Calculated properties

Calculations on the (110) Cu₄Ni surface in I4/m, #87 (11.9 Å film) with r2SCAN yield a N(E) within ~0.2 eV of EF of 0.408 states/eV per atom.
With r2SCAN+rVV10, we obtain for the (100) surface of CoAgAl2 in I-4m2 (9.1 Å film) (remark: doubtful) a N(E) within ~0.2 eV of EF of 0.606 states/eV per atom.
Calculations on the (100) BaBi₂In₄ surface in P4₂/mnm, #136 (9.1 Å film) with LDA (remark: doubtful) yield a N(E) within ~0.2 eV of EF of 0.356 states/eV per atom.
With HSE06, we obtain for NiTi₃ in Cmcm, #63 a N(E) within ~0.2 eV of EF of 0.507 states/eV per atom.
With PBEsol, we obtain for a (110) film of CaLa (about 10 Å thick ({100} on the underlying cubic axes)) a N(E) within ~0.2 eV of EF of 1.545 states/eV per atom.
With HSE06, we obtain for the (110) Ir₄NiRu₄ surface in I4/mmm, #139 (11.3 Å film) a N(E) within ~0.2 eV of EF of 0.755 states/eV per atom.
Calculations on the (100) Ta₈Ti surface in I4/mmm, #139 (9.8 Å film) with r2SCAN yield a N(E) within ~0.2 eV of EF of 0.849 states/eV per atom.
Calculations on the (101̄0) AlAs₂Zr₆ surface in P6̄2m, #189 (12.7 Å film) with HISS yield a N(E) within ~0.2 eV of EF of 0.566 states/eV per atom.